Simulation summary

According to DFT (r2SCAN), Au5Zn3 [P4/mmm] has an unscreened free-electron (Drude) plasma energy of 7.98 eV, a minimum unscreened plasma energy over polarizations of 6.93 eV, a −Re(ε)/Im(ε) at a wavelength of 633 nm of 2.5, a solar-weighted absorptance of an optically thick sample of 18 %, a T_lum (film thickness 10 nm) of 40 % and a spectral extent of optical hyperbolicity of 0.00 eV.